wurtzite AlSb (P63mc), -2.25% uniaxial strain along [0001], other dimensions held by r2SCAN+D3(BJ) -> elastic strain energy 6.202 meV/atom, axial stress under uniaxial loading (tensile positive) -2.889 GPa
monoclinic Hf₃ZrSe₈ (P2/m, no. 10), +1.5% equibiaxial strain in (100) by HSE06@PBE -> theoretical energy gap 1.0 eV